Simulation summary

Compound, Symmetry, Case, Theory, Result
ZnMg3Si2O8, R-3m, -, rigid-ion Morse (force field), isotropic shear modulus μ (Hill approximation) 100.5 GPa; E_Hill 255.5 GPa; C11 323.4 GPa; C12 121.5 GPa; C13 110.6 GPa; C33 337.5 GPa
Ge7Sn, P3m1, "ε_biax = +3% in the (0001) plane, all other strains zero", GGA-PBEsol, average distance from each atom to its closest neighbor 2.522 Å; minimum first-shell coordination distance d_min of Ge 2.484 Å; longest Ge bond length in the first coordination shell 2.662 Å
NbTaN2, P-6m2, "ε_[0001] = +2%, uniaxial", optB88-vdW, D(E) averaged from about 0.2 eV below to about 0.2 eV above E_F 0.054 states/eV per atom; strain energy 9.570 meV/atom; σ_uniaxial (tensile > 0) 14.12 GPa
Hf2MgCaP4, P4/mmm, -, GGA-PBE, volume per atom 19.4 Å^3/atom
SnCsCl2Br perovskite, P4/mmm, (001) in-plane biaxial strain of +3%, r2SCAN meta-GGA, strain energy 11.00 meV/atom; average of the two in-plane principal stresses (tension taken as positive) 1.600 GPa
TiHfC, R3m, (10-10) in-plane biaxial strain of +1%, GGA-PBEsol, lattice strain Δd/d_0 of the (10-10) planes -0.522 %
MoZrS4, P2/m, -, rev-vdW-DF2, D(E) averaged from about 0.2 eV below to about 0.2 eV above E_F 0.618 states/eV per atom
TiSi3O8, I-42d, I-4 atomic arrangement, r2SCAN+D3(BJ)-ATM, volume per atom 18.3 Å^3/atom
Ta2LiAgS6, Cmmm, -, GGA-PBEsol, volume per atom 19.4 Å^3/atom
HfTi2CN2, I4/mmm, "ε_[001] = -4.5%, uniaxial", GGA-PBEsol, calculated bandgap 0.00 eV
Co2NiLa4O10, I4/mmm, -, PBE+U, formation enthalpy -2.76 eV/atom
ZnCu2SiO4, P-3m1, -, GGA-PBE, magnetic moment per atom 0.04 μB/atom
rock-salt YN, Fm-3m, -, MACE-MPA-0 (machine-learned potential), compression modulus 158 GPa
Na4K4SiGe3As8, C2, "ε_biax = -3.6% in the (001) plane, all other strains zero", PBEsol+D3, average electron effective mass 1.06 mₑ
Cu4MgO5, R-3m, -, GGA-PBE, D(E) averaged from about 0.2 eV below to about 0.2 eV above E_F 0.645 states/eV per atom; DOS spin polarization near E_F -28.89 %; largest on-site spin moment 0.395 μ_B
Si7C, Amm2, (001) in-plane biaxial strain of -1.2%, r2SCAN meta-GGA, longest Si bond length in the first coordination shell 2.379 Å; lattice strain Δd/d_0 of the (001) planes 0.872 %